Computed values

Task: estimate the HSE06 ΔSCF on r2SCAN geometries result for the hydrogen–hydrogen complex (H$_{\mathrm{i}}$–H$_{\mathrm{i}}$) in rhombohedral AlLaO$_3$ (R$\bar{3}$c, rhombohedral) (charge 0, atom: Al with 6 O at 1.90 to 1.93 Å, 2.4 Å from the defect) (remark: such values missed their lab check, which had only other elements).
Answer: Al 2p core-level shift (CLS) referenced to the ideal bulk crystal 0.09 eV

Q: What does HSE06 ΔSCF give for an Al atom (bonded to 4 O at 1.69 to 1.97 Å; 2.8 Å from the defect's centre; 3.4 Å into the amorphous Al2O3 from the interface) at an O vacancy (charge +2; 0.8 Å into the amorphous Al2O3 from the interface) in a stack of cation-terminated In$_{0.5}$Ga$_{0.5}$As(001)/Al$_2$O$_3$ heterostructure (remark: atoms' shifts narrowly missed their lab check; one small model of the interface; the alloy is an ordered stand-in; atoms move off their sites; the frozen core made Al's shifts 12% off in test molecules)?
A: The Al 2p binding energy shift relative to the average inside the defect-free amorphous Al$_2$O$_3$ is 0.86 eV.

Q: What does r2SCAN ΔSCF on HSE06 geometries give for an Al atom (bonded to 4 N at 1.85 to 1.95 Å; 4.3 Å from the defect's centre; 1.3 Å into the Al0.25Ga0.75N from the interface at the N face (000-1) of Al0.25Ga0.75N) at interstitial H (charge +1; 5.1 Å into the Al0.25Ga0.75N from the interface at the N face (000-1) of Al0.25Ga0.75N) in a stack of Si$_3$N$_4$ on polar-face Al$_{0.25}$Ga$_{0.75}$N (remark: atoms' shifts narrowly missed their lab check; one small model of the interface; the frozen core made Al's shifts 12% off in test molecules)?
A: The E$_B$(Al 2p) − ⟨E$_B$⟩(Al 2p inside defect-free Al$_{0.25}$Ga$_{0.75}$N) is 0.82 eV.

Task: estimate the LAK ΔSCF on r2SCAN geometries result for an Al atom (bonded to 4 O at 1.75 to 1.88 Å and 1 H at 1.80 Å; bonded to the added H; 2.8 Å into the amorphous Al2O3 from the electrode's outer plane) at H on O's site (1.5 Å into the amorphous Al2O3 from the electrode's outer plane) in a stack of W(110)–amorphous Al$_2$O$_3$–W(110) junction with O added at an areal density of 6.2 nm⁻² (remark: atoms' shifts narrowly missed their lab check; one small model of the interface; the stack has a lower, rebuilt form; includes a wider rearrangement of the stack; atoms move off their sites; the frozen core made Al's shifts 12% off in test molecules).
Answer: defect-induced shift in the Al 2p binding energy of the same atom -0.28 eV